compound  symmetry  system  theory  calculated band gap [eV]
CsPo  P63/mmc  (11-20)-oriented surface, 9.3 Å thick  TASK  0.00
scandium sesquitelluride  P21/m  (010)-oriented surface, 6.1 Å thick  HSE  1.47
AgAu5  -  (10-10)-oriented film, t_film ≈ 9 Å, surface ∥ parent {11-20}_hex  optPBE-vdW  0.00
As2CoCr  Pmn21  (100)-oriented surface, 10.4 Å thick  HISS  0.00